With rev-vdW-DF2, we obtain for Ti(CH₃)Cl₃* → Ti(CH₃)Cl₂* + Cl* on Si-terminated C54-TiSi₂(111) with 5.9 I/nm² preadsorbed (1.36 nm² cell) (remark: the layer has a lower arrangement that the search missed) a length of the breaking Ti-Cl bond in the transition state of 3.20 Å, a magnitude of the imaginary vibrational wavenumber at the saddle point, slab kept rigid of 6 cm-1, a net Bader charge on the adsorbate in the activated complex of -0.31 e and a zero-point energy contribution to the forward activation barrier of 0.00 eV.